{"compound": "wilkmanite (Ni3Se4)", "space_group": "C2/m", "method": "r2SCAN+rVV10", "site magnetic moment (max.) [μB]": 0.83, "volume magnetization μ0M [T]": 0.04, "abs(P(EF)) [%]": 33}
{"compound": "orthorhombic Fe5 Ge1 Ni6", "space_group": "Immm", "method": "r2SCAN", "site magnetic moment (max.) [μB]": 3.03, "volume magnetization μ0M [T]": 1.54, "abs(P(EF)) [%]": 42, "ferromagnetic stabilization energy relative to the lowest competing magnetic order [meV per magnetic atom]": 45}
{"compound": "rhombohedral Ga1 Zn3 Zr2", "space_group": "R-3m", "method": "r2SCAN", "site magnetic moment (max.) [μB]": 0.57, "volume magnetization μ0M [T]": 0.00, "abs(P(EF)) [%]": 0.00, "ferromagnetic stabilization energy relative to the lowest competing magnetic order [meV per magnetic atom]": -17}
{"compound": "gadolinite-(Y) (Y2Be2FeSi2O10)", "method": "r2SCAN", "remark": "the magnetic order is undecided", "site magnetic moment (max.) [μB]": 3.34, "volume magnetization μ0M [T]": 0.26, "ferromagnetic stabilization energy relative to the lowest competing magnetic order [meV per magnetic atom]": -1}
{"compound": "monoclinic H1 S2 V1", "space_group": "Pm", "method": "r2SCAN", "remark": "the magnetic order is undecided", "site magnetic moment (max.) [μB]": 1.69, "volume magnetization μ0M [T]": 0.00, "abs(P(EF)) [%]": 0.00}
{"compound": "rhombohedral Al1 O3 V1", "space_group": "R-3", "method": "r2SCAN+U", "remark": "the magnetic order is undecided", "site magnetic moment (max.) [μB]": 1.49, "volume magnetization μ0M [T]": 0.00}
{"compound": "La2MnTiO6", "space_group": "P21/c", "method": "r2SCAN", "site magnetic moment (max.) [μB]": 4.09, "volume magnetization μ0M [T]": 0.00, "ferromagnetic stabilization energy relative to the lowest competing magnetic order [meV per magnetic atom]": -9}
{"compound": "Cd3Ta(H2PO3)8·4H2O", "space_group": "P1", "method": "r2SCAN+rVV10", "remark": "the magnetic order is undecided", "site magnetic moment (max.) [μB]": 1.25, "volume magnetization μ0M [T]": 0.05, "ferromagnetic stabilization energy relative to the lowest competing magnetic order [meV per magnetic atom]": 0.0}
{"compound": "rhombohedral Ba3 Ir1 Mn2 O9", "space_group": "R-3m", "method": "r2SCAN", "site magnetic moment (max.) [μB]": 2.47, "volume magnetization μ0M [T]": 0.00}
{"compound": "SmCoGe", "space_group": "Pnma", "method": "r2SCAN", "remark": "4f moments left out", "site magnetic moment (max.) [μB]": 1.46, "volume magnetization μ0M [T]": 0.00, "abs(P(EF)) [%]": 0.00, "ferromagnetic stabilization energy relative to the lowest competing magnetic order [meV per magnetic atom]": -67}
{"compound": "rhombohedral Mo6 Ni7", "space_group": "R-3m", "method": "r2SCAN", "remark": "the magnetic order is undecided", "site magnetic moment (max.) [μB]": 0.46, "volume magnetization μ0M [T]": 0.24, "abs(P(EF)) [%]": 2, "ferromagnetic stabilization energy relative to the lowest competing magnetic order [meV per magnetic atom]": 3}
{"compound": "orthorhombic Fe3 Zn5", "space_group": "Cmmm", "method": "r2SCAN", "site magnetic moment (max.) [μB]": 2.69, "volume magnetization μ0M [T]": 0.83, "abs(P(EF)) [%]": 12, "ferromagnetic stabilization energy relative to the lowest competing magnetic order [meV per magnetic atom]": 33}
{"compound": "tetragonal Ca2 Co1 Ge2 O7", "space_group": "P-421m", "method": "HSE06", "site magnetic moment (max.) [μB]": 2.50, "volume magnetization μ0M [T]": 0.00, "ferromagnetic stabilization energy relative to the lowest competing magnetic order [meV per magnetic atom]": -2}
{"compound": "cubic Cd1 Ni1", "space_group": "Fd-3m", "method": "r2SCAN", "site magnetic moment (max.) [μB]": 0.64, "volume magnetization μ0M [T]": 0.18, "abs(P(EF)) [%]": 23, "ferromagnetic stabilization energy relative to the lowest competing magnetic order [meV per magnetic atom]": 14}
{"compound": "trigonal Al1 Hf2 Mn8 Nb1", "space_group": "P3m1", "method": "r2SCAN", "site magnetic moment (max.) [μB]": 3.84, "volume magnetization μ0M [T]": 0.33, "abs(P(EF)) [%]": 2, "ferromagnetic stabilization energy relative to the lowest competing magnetic order [meV per magnetic atom]": -202}
{"compound": "hexagonal Co1 N3 Sr3", "space_group": "P63/m", "method": "r2SCAN", "remark": "the magnetic order is undecided", "site magnetic moment (max.) [μB]": 2.21, "volume magnetization μ0M [T]": 0.00}
{"compound": "orthorhombic YFeO3", "lab value": "saturation magnetisation = 0.011 T (300 K, weak ferromagnet, canted sublattices)", "method": "r2SCAN", "site magnetic moment (max.) [μB]": 3.80, "volume magnetization μ0M [T]": 0.00, "ferromagnetic stabilization energy relative to the lowest competing magnetic order [meV per magnetic atom]": -279}
{"compound": "tetragonal Co3 Pd5", "space_group": "P4/mmm", "method": "r2SCAN", "site magnetic moment (max.) [μB]": 2.25, "volume magnetization μ0M [T]": 0.84, "abs(P(EF)) [%]": 64, "ferromagnetic stabilization energy relative to the lowest competing magnetic order [meV per magnetic atom]": 19}
{"compound": "cubic Ga1 Mn3 N1", "space_group": "Pm-3m", "lab value": "ordered moment = 2.34 μB (cubic, for Mn, 4.2 K)", "method": "r2SCAN", "site magnetic moment (max.) [μB]": 3.17, "volume magnetization μ0M [T]": 0.64, "abs(P(EF)) [%]": 14, "ferromagnetic stabilization energy relative to the lowest competing magnetic order [meV per magnetic atom]": -109}
{"compound": "orthorhombic In11 O48 Ti1 W12", "space_group": "Cmmm", "method": "r2SCAN+U", "remark": "the magnetic order is undecided", "site magnetic moment (max.) [μB]": 0.74, "volume magnetization μ0M [T]": 0.17, "ferromagnetic stabilization energy relative to the lowest competing magnetic order [meV per magnetic atom]": 0.0}
{"compound": "tetragonal Co5 Ga2 Mn1", "space_group": "I4/mmm", "method": "r2SCAN", "remark": "the magnetic order is undecided", "site magnetic moment (max.) [μB]": 3.26, "volume magnetization μ0M [T]": 1.31, "abs(P(EF)) [%]": 40, "ferromagnetic stabilization energy relative to the lowest competing magnetic order [meV per magnetic atom]": 4}
{"compound": "Sc6Zr2O", "space_group": "P-3m1", "method": "r2SCAN", "site magnetic moment (max.) [μB]": 0.89, "volume magnetization μ0M [T]": 0.00, "abs(P(EF)) [%]": 0.00}
{"compound": "orthorhombic B2 Ce1 Ru2", "space_group": "Fddd", "method": "r2SCAN", "site magnetic moment (max.) [μB]": 0.65, "volume magnetization μ0M [T]": 0.00, "abs(P(EF)) [%]": 0.00, "ferromagnetic stabilization energy relative to the lowest competing magnetic order [meV per magnetic atom]": -12}
{"compound": "monoclinic Gd4 N2 S3", "space_group": "C2/m", "method": "r2SCAN", "site magnetic moment (max.) [μB]": 6.84, "volume magnetization μ0M [T]": 0.00, "ferromagnetic stabilization energy relative to the lowest competing magnetic order [meV per magnetic atom]": -4}